Simulation summary

[PET-MAD-S 1.6 (machine-learned potential)] TaVW2 (Pmmm, #47): ΔE_f = -0.10 eV per atom
[DFT (LDA)] VMoN2 (P4/mmm, #123): net magnetization = 0.00 μB/atom
[DFT (PBE)] B6P (R-3m, #166), ε_[0001] = +1%, uniaxial (remark: without LO-TO splitting): maximum zone-center phonon frequency (no LO-TO splitting) = 1028 cm⁻¹
[DFT (PBEsol)] Zn4ZrN2As2 (P4/mmm) (remark: doubtful: the cell is unstable against strain in DFT): elastic stiffness constant C11 = 133.8 GPa, elastic stiffness constant C12 = 161.6 GPa, elastic stiffness constant C13 = 91.59 GPa, elastic stiffness constant C33 = 142.0 GPa, elastic stiffness constant C44 = 49.27 GPa
[MACE-MPA-0 (machine-learned potential)] BaCO3 (C2/m, #12): ΔE_f = -2.42 eV per atom; vs experimental value: BaCO3 (witherite, Pnma): formation enthalpy = -1210.9 kJ/mol (298 K)
[DFT (LDA)] ordered Ta0.5Nb0.5N (P2/m, #10), 3 GPa: a-axis lattice constant = 5.335 Å, lattice parameter b = 3.073 Å, cell parameter along the c axis = 7.523 Å, density = 12.19 g cm⁻³, mean NN distance = 2.147 Å, d_min(Nb–first shell) = 2.175 Å
[DFT (PBE)] Sm2Y6Fe5C12 (C2/m, #12): a-axis lattice constant = 27.54 Å, lattice parameter b = 3.621 Å, cell parameter along the c axis = 7.293 Å, β (conventional cell) = 91.60 deg
[DFT (LDA)] Ba2HfS4 (I4/mmm): theoretical electronic band gap = 0.69 eV
[DFT (PBEsol)] zinc-blende GaP (F-43m): elastic stiffness constant C44 = 67.42 GPa, Poisson's ratio (Voigt–Reuss–Hill average) = 0.240, Vickers hardness (empirical model) = 8.038 GPa, polycrystalline longitudinal elastic wave velocity v_l = 6.114 km/s, transverse sound velocity v_t of the polycrystalline aggregate = 3.577 km/s, Θ_D (elastic) = 434.4 K; vs experimental value: C44 = 70.47 GPa (zincblende, single crystal, 300 K, n-type, 1-8e16 cm-3), Poisson's ratio = 0.31 (single crystal), Vickers hardness = 940 kgf/mm², or 9.22 GPa (sphalerite, 50 g load, square pyramid), longitudinal speed of sound = 6.32 km/s (298 K), transverse speed of sound = 3.75 km/s, Debye temperature = 445 K (zincblende)
[DFT (PBE)] CdIn2Se4 (Aem2, #39): theoretical E_g^dir = 0.756 eV; vs experimental value: CdIn2Se4 (α, P-42m): smallest direct gap = 1.73 eV (absorption edge)
[PET-OMat-S (machine-learned potential)] CeNi2Ge2 (I4/mmm, #139): atomic volume = 16.7 Å^3/atom
[DFT (PBEsol)] SrSnHf2O6 (P4/mmm, #123), 4 GPa: ΔV/V = -2.130 %